Calculations on W3Cr2 intermetallic in P4/mmm with PET-OMat-S (machine-learned potential) (remark: without LO-TO splitting) yield a top optical phonon of 317 cm-1.
When Cu2GeS3 (α, tetragonal) is measured, the density is 4.46 g/cm³ (experimental). Calculations on Cu2GeS3 in Cm (Cm configuration) with r2SCAN yield a density of 4.426 g/cm³, a mean distance to the nearest neighbour of 2.240 Å, a lattice constant a of 6.534 Å, a lattice constant b of 11.23 Å, a lattice constant c of 6.433 Å and a β of the conventional cell of 109.8 °.